DFT results

| compound | space group | case | experiment | functional | remark | result |
|---|---|---|---|---|---|---|
| H2ZnO2 | - | sheet, +1% biaxial strain in its plane | - | r²SCAN | - | energy relative to the unstrained cell 1.069 meV/atom; mean in-plane stress, positive in tension 0.963 N/m |
| Cd5S2SeTe2 | I-4m2 | - | - | PET-OMAD-S (machine-learned potential) | - | elastic constant C44 20.97 GPa; Poisson's ratio (Hill average) 0.362; longitudinal speed of sound in a polycrystal 3.550 km/s; transverse speed of sound in a polycrystal 1.651 km/s; elastic Debye temperature 180.2 K |
| Cd1 Ge2 Mg1 P4 | I-4, No. 82 | ε_biax = +2.4% in the (001) plane | - | vdW-DF | - | theoretical smallest direct gap 1.282 eV |
| zincblende aluminum nitride | - | ε_biax = +1.5% in the (111) plane | unstrained AlN (P63mc): refractive index 2.15 (infrared); unstrained AlN (zinc blende, F-43m): electronic permittivity 4.2 | PBEsol | - | lowest optical phonon at the zone centre (negative if imaginary) 623.4 cm⁻¹; mean electronic relative permittivity 4.691; long-wavelength refractive index (mean over directions) 2.166; birefringence (extraordinary less ordinary index) -0.015 |
| Hg5 Se2 Te3 | R3m, No. 160 | - | - | Stillinger-Weber (force field) | - | volume 31.4 Å³/atom |
| Hf1 N4 Ta1 W2 | Pmm2, No. 25 | 67% unlike-species pairs, Pmm2 ordering | - | PBEsol | - | volume 10.5 Å³/atom |
| Zn2SeTe | R3m | +2% uniaxial strain along [0001], other dimensions held | - | PBEsol | without LO-TO splitting | highest zone-center phonon 202 cm-1 |
| Pt2 Se4 Te2 V1 | P-3m1, No. 164 | ε_biax = -2% in the (0001) plane | - | PBE+D3(BJ) | - | volume 21.5 Å³/atom |
| Ge1 Sn1 Te2 | Cm, No. 8 | ε_biax = -0.5% in the (100) plane | - | LDA | - | lattice constant a 7.446 Å; lattice constant b 4.254 Å; lattice constant c 7.447 Å; density 6.666 g/cm³; mean distance to the nearest neighbour 2.893 Å |
| Cu4 Ni1 | C2/m, No. 12 | ε_biax = -1.5% in the (001) plane | - | PET-OMAD-S (machine-learned potential) | - | energy relative to the unstrained cell 3.199 meV/atom; mean in-plane stress, positive in tension -3.209 GPa |
| Ta2W3 | Fmmm | - | - | PBEsol | - | lattice constant a 3.188 Å; lattice constant b 4.554 Å; lattice constant c 22.52 Å; density 18.56 g/cm³; mean distance to the nearest neighbour 2.741 Å; shortest distance from Ta to its first shell of neighbours 2.771 Å |
| Nb3 Si8 Ta1 | C222, No. 21 | - | - | PET-OMat-S (machine-learned potential) | - | formation energy -0.53 eV/atom |